Q: What does r²SCAN give for N solute at the bcc Mo Σ17(530)[001] STGB (interstitial site, solute coverage 1.15 atoms/nm²)?
A: The shortest N-Mo contact is 2.03 Å, the Bader-analysis charge state of the nitrogen solute (negative = electrons gained) is -1.53 e and the extra boundary-normal displacement of the grains compared with the clean boundary (positive = expansion) is 0.05 Å.